Simulation summary

| crystal | symmetry | system | functional | remark | result | experimental value |
|---|---|---|---|---|---|---|
| LiScF4 | I41/a | - | PBEsol | - | V/N 10.3 Å³/atom | - |
| monoclinic Ge4Ni2Zr3 | C2/m, monoclinic | - | PBEsol | - | V/N 16.1 Å³/atom | - |
| tetragonal In3Pd12Sb | P4/mmm, tetragonal | Sb_In^{0} (site 1 of 2), periodic cell with 32 atoms | r²SCAN | - | average outward breathing displacement of the defect's nearest neighbours -0.006 Å; greatest distance moved by any host atom 0.023 Å | - |
| tetragonal CrKNa2O4 | I-42m, tetragonal | Ba_K, 1 out of 4 | r²SCAN | - | near-Fermi-level density of states (DOS, window half-width ≈ 0.4 eV) 0.252 states/eV per atom; spin polarization near the Fermi level 100 %; net magnetic moment of the simulation cell (spin only) 5 μB; maximum local spin moment 1.075 μB | - |
| monoclinic HfS8Ti2Zr | C2/m, monoclinic | sheet, 2L | r²SCAN | - | conduction band minimum below the vacuum level 5.70 eV | - |
| monoclinic Al3Ga5P2Sb6 | Pm, monoclinic | - | PET-OMat-S (machine-learned potential) | - | E_f -0.17 eV/atom | - |
| InAl3As3Sb | Amm2 | neutral In-on-Sb antisite, 32-atom cell, from the pure elements | LDA | doubtful: it includes the strain energy of another functional's geometry | formation energy 2.13 eV | - |
| orthorhombic silver indium selenide | - | (100) face, slab thickness = 7.3 Å | PBEsol | - | computed energy gap 1.20 eV | bulk AgInSe2 (I-42d): band gap = 1.2 eV |
| monoclinic Al2O3 (alumina) | P2_1/c, monoclinic | (010) face, slab thickness = 12.0 Å | WC | - | conduction band minimum below the vacuum level 4.04 eV | Al2O3 (phase not stated): electron affinity = 1.35 eV |
| cubic PoSe3 | Im-3m, cubic | (001) face, slab thickness = 17.6 Å | SCAN+rVV10 | - | near-Fermi-level density of states (DOS, window half-width ≈ 0.2 eV) 0.577 states/eV per atom | - |
| hexagonal MoNbSi | P-62m, hexagonal | (10-10) face, slab thickness = 11.9 Å | r²SCAN | - | mean nearest-neighbour distance 2.552 Å; vertical distance between the film's topmost and bottommost nuclei 10.35 Å; shortest interatomic distance d_min 2.428 Å | - |
| tetragonal PdPt3Si4Zr2 | P-4m2, tetragonal | - | PBEsol | - | near-Fermi-level density of states (DOS, window half-width ≈ 0.4 eV) 0.416 states/eV per atom | - |